| crystal | case | method | remark | result |
|---|---|---|---|---|
| Al(CH3CH(CH2)CH3)* + H* → Al* + CH3CH(CH3)CH3* on Al/Ni-terminated NiAl(110) | - | r2SCAN+rVV10//rev-vdW-DF2 | this method puts whole depositions too far uphill | reaction energy E_rxn, non-interacting separate adsorbates 0.82 eV |
| dissociation step *CH3CH → *CH3 + *CH on the (111) facet of NiSi terminated by both Ni and Si | - | RPBE//rev-vdW-DF2 | not checked against measurements | reaction energy E_rxn, non-interacting separate adsorbates -0.43 eV |
| amorphous Si3N4 with 4.3 NH2 and 4.3 NH per nm² | reaction RuO4 → RuO4* (in which the surface's Si-N bond parts) at a full inhibitor layer of benzenethiol (bound by PhSH + NH2* → C6H5S* + NH3; 3.4 per nm²), less one molecule per cell,, 1.16 nm² cell | r2SCAN+rVV10 | not checked against measurements; its edge-sharing tetrahedra may be unusually reactive; one patch of a glass that a learned potential made; other bonds change too; the slab has a lower form | reaction energy with the products still adsorbed, referenced to the separated reactants 0.51 eV |
| surface reaction CH3C(CH2)CH2(ads) → tmm(ads) + H(ads) on Ru(0001) | tmm: trimethylenemethane | rev-vdW-DF2 | not checked against measurements | reaction energy E_rxn, non-interacting separate adsorbates -0.48 eV |